Calculated properties

| crystal | method | minimum V distance at the step's foot [Å] | Bader charge at the step's foot [e] | absolute Hirshfeld spin magnetic moment at the base of the step [μ_B] |
|---|---|---|---|---|
| Zn monomer at a close-packed step on V(110) | PBEsol | 2.51 | -0.38 | 0.00 |